Calculated properties

GGA-PBEsol gives ZrW3O8 (Cm) (in the ZrTi3O8 lattice) a theoretical band gap of 0.00 eV.
r2SCAN+D3(BJ) predicts that scandium iodide (ScI3) (Cmcm) has a theoretical band gap of 1.85 eV.
GGA-PBEsol gives Co2Ni3Pd3 (P2/m) (under uniaxial strain of +2% in the [010] direction, other dimensions fixed) a theoretical band gap of 0.00 eV.
HSE gives Cd3PtGa3Ge2 (P-62m) (external pressure of 9 GPa) a theoretical band gap of 0.00 eV.
HSE gives HfPd2NiGe2 (P-4m2) a theoretical band gap of 0.00 eV.
GW (G₀W₀@PBE) gives WTeO6 (P3) a theoretical band gap of 3.43 eV.
HSE gives SrCuSBr (P4/nmm) a theoretical band gap of 1.74 eV.
GGA-PBEsol predicts that Zr2CrMnFe2 (Cmcm) has a theoretical band gap of 0.00 eV.
evGW0@PBEsol predicts that Cs5AuAs2 (R-3m) has a theoretical band gap of 1.58 eV.
GGA-PBEsol predicts that AlTi4W5 (P4/mmm) has a theoretical band gap of 0.00 eV.
WC gives ZnZrPd2 (P63/mmc) (on the lattice of MgZrPd2) a theoretical band gap of 0.00 eV.
HSE predicts that SnBi2Se2Te2 (Imm2) has a theoretical band gap of 0.00 eV.
r²SCAN gives CaGa2AsPO7 (R3) a theoretical band gap of 3.96 eV.
GGA-PBEsol predicts that Ni2AgSb (P4/mmm) has a theoretical band gap of 0.00 eV.
ωB97X predicts that oxygen (O) (P4_2/mnm) has a theoretical band gap of 9.39 eV.
PBEsol0 gives Rb2PdH6 (Fm-3m) (-0.5% biaxial strain in the (001) plane) a theoretical band gap of 5.15 eV.
GW (G₀W₀@PBE) predicts that MgTiBr6 (R-3) has a theoretical band gap of 2.87 eV.
HSE gives Cd4Mg3S2Se5 (R3m) (+2.4% equibiaxial strain in (11-20)) a theoretical band gap of 0.72 eV.
HSE predicts that tetragonal tungsten trioxide (P4/ncc) (uniaxially strained by +1.2% along [100]) has a theoretical band gap of 1.69 eV. Measurements on unstrained WO3 (P21/c) find a band gap of 2.7 eV (indirect).
PBE0 predicts that C2H6Se6 (P21/c) (-1.5% uniaxial strain along [010], other dimensions held) has a theoretical band gap of 1.99 eV.
GGA-PBEsol gives RbUO3Cl (P2_1/m) (uniaxially strained by +2% along [100]) a theoretical band gap of 1.82 eV.
r²SCAN gives Nb3B2 (P4/mbm) (+2.4% equibiaxial strain in (001)) a theoretical band gap of 0.00 eV. As measured, unstrained Nb3B2 (P4/mbm) has a band gap of 0 eV (metallic, no gap).
HSE predicts that In4Ga3P6Sb (R3m) has a theoretical band gap of 0.39 eV.
GGA-PBEsol gives CuMnGaS3 (P1) (+−+− spin arrangement) a theoretical band gap of 0.25 eV.
WC predicts that Cr5B3 (I4/mcm) has a theoretical band gap of 0.00 eV. As measured, it has a band gap of 0 eV (metallic, no gap).
WC predicts that Ge3SeTe2 (P3m1) has a theoretical band gap of 0.43 eV.
HSE gives Ti2Cr2CN3 (Cmm2) (+1.5% uniaxial strain along [001], other dimensions held) a theoretical band gap of 0.00 eV.
HSE predicts that PdPtB (P2/m) (+1.5% equibiaxial strain in (001)) has a theoretical band gap of 0.00 eV.
HSE gives Cs2PdHgBr6 (I4/mmm) a theoretical band gap of 2.52 eV.
HSE gives HfMoZr4N6 (Pm) a theoretical band gap of 0.00 eV.
HSE gives LaAuTe2 (Pc) a theoretical band gap of 1.96 eV.
rVV10 predicts that C10H22Cl4Se2Sn (C2/c) (external pressure of 1 GPa) has a theoretical band gap of 2.42 eV.